Calculated properties

BaAg2ZnSi [Imm2] by DFT-PBEsol → average volume per atom 21.8 Å3/atom
CoGe2Pb3Sc3 [P-62m], constrained to the Sc3CoGa3Ge2 lattice by DFT (LDA) → density of states within about 0.2 eV of the Fermi energy 0.599 states/eV per atom